Computed values

Mo2V2SeTe7 (space group P3m1, trigonal), substitutional Fe on the Mo site (Fe_Mo) (site 1 of 2), dopant: Fe, 16.7% by r2SCAN+rVV10 → density of electronic states g(E) within roughly 0.4 eV on either side of the Fermi level 0.315 states/eV per atom, spin polarization around the Fermi energy 54.59 %, net spin magnetic moment per cell 7.976 Bohr magnetons, highest spin magnetic moment among all atomic sites 2.333 Bohr magnetons
Rh3Pb2Se2 (space group R-3m), neutral Rh-on-Pb antisite (8-fold site), 28-atom cell by PBEsol → density of electronic states g(E) within roughly 0.4 eV on either side of the Fermi level 0.664 states/eV per atom